First-principles data

Sb2Se2Te (R3m, No. 160), -1% uniaxial strain along [0001] by PET-OMat-S+D3(BJ) (machine-learned potential) (remark: without LO-TO splitting) => ω_max(Γ) 189 cm^-1
Zr4V2CN5 (P3m1) by PET-OMAD-S (machine-learned potential) => K0 242 GPa